Within DFT-PBEsol, In2SbAsS6Se2 (P1, #1) (remark: doubtful: two programs disagree under PBEsol) is found to have a mean electron effective mass of 0.86 m_e.
Within DFT (r2SCAN), Cs2SeTe2 (Cmc2_1, #36) is found to have a hole mass (harmonic mean over directions) of 2.030 m_e.
A Sr-on-K substitution (next to 4 K, 3 Mg and 4 Sn) in K4MgCdSn2 (P-6m2, #187) (1 in every 16 substituted) was studied in MS1 (remark: doubtful: it includes the strain energy of another functional's geometry), where its substitution energy equals -0.37 eV.
A neutral vacant Au site (next to 1 Au, 4 In and 3 Sn) in Au4In3Sn2Sb (P3m1, #156) (30-atom supercell, elemental reference states) was studied in DFT-PBEsol, where its formation energy equals 0.98 eV.
Within r2SCAN+rVV10, a Cu-on-Zn substitution in Ti3Zn2O (P4_132, #213) (1 in every 8 substituted) is found to have a density of states within about 0.4 eV of the Fermi level of 0.820 states/eV per atom.
The (110) surface of La2AuGe (P4/mmm, #123) (slab thickness = 5.1 Å) was studied in BEEF-vdW (remark: doubtful: it includes the strain energy of another functional's geometry), where its surface energy equals 0.76 J/m2.
Within DFT-PBEsol, the (101) surface of V5Mo4Rh (P4/mmm, #123) (slab thickness = 5.9 Å) is found to have a density of states within about 0.2 eV of the Fermi level of 1.055 states/eV per atom.
Within SevenNet-l3i5+D3(BJ) (machine-learned potential), a Cl-on-S substitution (next to 2 Hf and 1 Sn) in HfSnS4 (C2/m, #12) (1 in every 24 substituted) is found to have a substitution energy of -0.90 eV.
Within TM, Ag3SiTe4 (I-42m, #121) (remark: doubtful: it includes the strain energy of another functional's geometry) is found to have a formation energy of 0.06 eV/atom.
Within hybrid DFT (HSE06), LiAgHgSnS3Te (P1, #1) is found to have a calculated band gap of 1.34 eV.
Ta3Ru4Cu (Pmmm) was studied in DFT (r2SCAN), where its lattice constant a equals 3.230 Å, its lattice constant b equals 4.309 Å and its lattice constant c equals 8.631 Å.
Within DD-r2SCANH, neutral antisite Tl on the Ba sublattice in Ba2TlNbO6 (R-3, #148) (supercell size: 30 atoms) (remark: doubtful) is found to have a calculated widest gap near the Fermi level of 1.301 eV.
Within WC, the (010) surface of MgPt2Si2 (C2/m) (6.8 Å film) is found to have a density of states within about 0.2 eV of the Fermi level of 0.462 states/eV per atom.
Within hybrid DFT (HSE06), the (110) surface of Ti3FeRh2 (P4/mmm) (8.2 Å film) is found to have a work function of 4.37 eV.
Within hybrid DFT (HSE06), the (10-11) surface of Cu2Ni3Ge2 (R-3m, #166) (slab thickness = 10.1 Å) is found to have a calculated band gap of 0.00 eV.
The (10-10) surface of Mn2Rh3Sb (P-3m1) (11.3 Å film) was studied in HSEsol, where its net magnetic moment equals 1.59 μB/atom.
Within hybrid DFT (HSE06), neutral interstitial In in Hf4InGa (P4/mcc, #124) (24-atom supercell, elemental reference states) (remark: doubtful: it includes the strain energy of another functional's geometry) is found to have a formation energy of 3.62 eV.
The (110) surface of LaY4Au5 (P4/mmm) (5.0 Å film) was studied in DFT (r2SCAN), where its mean distance to the nearest neighbour equals 2.906 Å, its distance between the film's outermost nuclei equals 2.871 Å and its shortest distance between two atoms equals 2.868 Å.
A Cd-on-Ag substitution in La4Au3Ag (Pm, #6) (1 in every 4 substituted) was studied in r2SCAN+rVV10+SOC, where its density of states within about 0.4 eV of the Fermi level equals 0.841 states/eV per atom.
The (010) surface of Ga3AlSeTe5 (Cm, #8) (slab thickness = 4.1 Å) was studied in DFT (r2SCAN), where its electron affinity equals 3.86 eV.
The (110) surface of YSc4Pd5 (P4/mmm, #123) (slab thickness = 4.7 Å) was studied in HISS, where its calculated band gap equals 0.00 eV.
Within BEEF-vdW, a neutral Hf vacancy (14-fold site) in Hf4O (R-3) (30-atom cell) (remark: doubtful: the moment doesn't fit the electron count, so bands are partly filled on this k-mesh) is found to have a net spin moment of the cell of 0.592 μB and a largest spin moment on one atom of 0.098 μB.
A (110)-cut slab of V4WRu (approximately 8 Å thick, with Fe on the outermost Ru sites) was studied in DFT-PBEsol, where its work function equals 4.72 eV.
Within r2SCAN+rVV10, the (010) surface of SiGeO4 (Cmmm) (9.2 Å film) is found to have an electron affinity of 5.32 eV.